With LAK + Boltzmann transport with a constant relaxation time, we obtain for hexagonal Ti₂InC in P6₃/mmc, #194 (r2SCAN structure) (remark: the same calculation in r2SCAN missed its lab check on Hall coefficients for a constant mean free path; the mean Hall coefficient's sign depends on the scattering that is assumed; so anisotropic that a polycrystal's value can lie far from the mean) an initial slope dρ_H/dB of the ordinary Hall resistivity for B ∥ a at 295 K (negative if electron-like) of -8.74 ×10⁻¹⁰ m³/C, a RH (ordinary, B → 0, B ∥ c, T = 295 K, negative if electron-like) of 0.954 ×10⁻¹⁰ m³/C and a directional mean of the ordinary Hall coefficient for ωcτ ≪ 1 at 295 K (RH < 0 for electrons) of -5.51 ×10⁻¹⁰ m³/C.

With ωB97M(2)//PBE0-D3(BJ), we obtain for the gas-phase reaction ZnCl2(OMe2) → ZnCl2 + Me2O (remark: not checked against measurements) a bond dissociation enthalpy at 298 K of 71.1 kJ mol⁻¹.

With harmonic transition-state theory on r2SCAN+rVV10//rev-vdW-DF2, we obtain for the reaction N2H4* → NH2NH* + H* on Ru(0001) precovered with 0.6 cymene per nm² (1.59 nm² cell, cymene: p-cymene) (remark: the same calculation in rev-vdW-DF2 missed its lab check on clean surfaces' barriers) a log10 of the forward rate constant in s⁻¹ at 200 °C of 5.7, a log10 of the forward rate constant in s⁻¹ at 300 °C of 7.0, a log10 of the forward rate constant in s⁻¹ at 400 °C of 8.0 and a lg(k_rev/s⁻¹) at 300 °C, site-normalised, unit coverages of -1.1.

Calculations on interstitial Li (Liᵢ) in ZnO (charge +1, no free-carrier scattering, 1e20 defects/cm³) with HSE06 (partly with r2SCAN force constants) + T-matrix and Boltzmann transport (remark: the same calculation in r2SCAN missed its lab check on dopants that give free carriers; the defect's scattering is probably a little low; the longest shear waves are probably too slow) yield an average inverse relaxation time for phonon-defect scattering at 0.5 THz (force-constant change ΔK only) of 0.011 ns⁻¹ and an average inverse relaxation time for phonon-defect scattering at 1 THz (force-constant change ΔK only) of 0.18 ns⁻¹.

With r2SCAN meta-GGA, we obtain for m-ZrO₂ (space group P21/c) with uncompensated oxygen vacancies at 3.12% of oxygen sites (clamped to the polar phase's (001) plane at 0% biaxial strain, in its own lowest orientation, Zr32O62 cell) (remark: not checked against measurements) a calculated bandgap (counting any defect levels) of 1.0 eV.

Calculations on the nearest metal to an H on metal at an O vacancy holding two H (charge 0) in amorphous In-Ga oxide (In:Ga = 1:1) with r2SCAN meta-GGA (remark: such values missed their lab check; a learned potential made the glass; some sites include a lasting rearrangement of the glass) yield a gallium-71 quadrupolar coupling magnitude C_Q averaged across 6 sites where the atom is gallium of 20.1 MHz, an absolute ⁷¹Ga C_Q (lowest of 6 sites where that metal is Ga) of 12.5 MHz, a greatest absolute value of e²qQ/h (C_Q) for ⁷¹Ga among 6 such sites occupied by gallium of 31.2 MHz and a ⁷¹Ga NMR C_Q magnitude spread (1σ, 6 sites where that atom is Ga) of 6.6 MHz.

With ωB97X-D3(BJ), we obtain for gaseous TiI2 (name: titanium diiodide) a harmonic vibrational wavenumber (mode 1 of 4, in increasing order) of 26 cm^-1, a harmonic vibrational wavenumber (mode 2 of 4, in increasing order) of 29 cm^-1, a harmonic vibrational wavenumber (mode 3 of 4, in increasing order) of 152 cm^-1 and a harmonic vibrational wavenumber (mode 4 of 4, in increasing order) of 360 cm^-1.

Calculations on the aqueous oxidation of the Si-H bond of Si(SiH3)2(OH)-H (a cluster model of silicon) by H2O2 (3 further explicit waters, etchant at 1 mol/L, multistep oxidation) with ωB97M-V/C-PCM//B3LYP-D4 (remark: this method missed its lab check) yield a reactant-complex free energy at 25 °C, referenced to the free reactants of 25.0 kJ mol⁻¹, a ΔG(separated reactants → TS1) for Si-O formation with 3 H transfers at 25 °C of 90.8 kJ mol⁻¹, a Gibbs energy of the addition intermediate at 25 °C measured from the isolated reactants of 35.1 kJ mol⁻¹ and a relative Gibbs energy of the post-reaction complex (25 °C, separated reactants as zero) of -421.0 kJ mol⁻¹.

With ωB97X-D3(BJ), we obtain for the homogeneous gas-phase silylation step InCl₃ + SiHCl₃ → In(SiCl₃)Cl₂ + HCl a distance between the In and Cl atoms of the reacting bond in the first reactant of 2.28 angstrom, a Mayer's bond order for the reacting indium-chlorine bond in the first-listed reactant of 1.06, a Hirshfeld partial charge on the In atom of the first reactant of 0.67 e, a H–Si interatomic distance for the bond undergoing reaction in the second reactant of 1.47 angstrom and a MBO of the reacting H–Si bond in reactant 2 of 0.94.

Calculations on the reaction GeH3SiH3(g) → GeH3* + SiH3* (dissociative adsorption; the two halves go to opposite ends of two neighbouring dimers) at whichever two nearby dimer atoms give the lowest path (bare Si and bare Si) on clean silicon (001) surface with a 2×1 reconstruction (2.36 nm² cell) with transition-state theory on HSE06-D3(BJ)//r2SCAN+rVV10 (remark: r2SCAN+rVV10 missed its lab check on barriers; other bonds change too) yield a log10 k (s⁻¹) for barrier crossing from the adsorbed state, 800 °C of 10.2 and a log10 k (s⁻¹) for barrier crossing from the adsorbed state, 1000 °C of 10.6.

Calculations on LuPtIn in P-62m (r2SCAN structure) with r2SCAN meta-GGA yield a Sharvin conductance per unit area through the (0001) plane of 0.634 ×10¹⁵ S/m², a Sharvin conductance per unit area through the (10-10) plane of 0.368 ×10¹⁵ S/m², a Sharvin conductance per unit area through the (11-20) plane of 0.376 ×10¹⁵ S/m² and a Sharvin conductance per unit area through the (10-11) plane of 0.622 ×10¹⁵ S/m².

Calculations on interstitial C (Cᵢ) in quartz-type GeO₂ with r2SCAN meta-GGA yield a distance between C and its nearest neighbor O in the +4 charge state of 1.28 angstrom, a distance between C and its nearest neighbor O in the +2 charge state of 1.12 angstrom and a distance between C and its nearest neighbor O in the 0 charge state of 1.19 angstrom.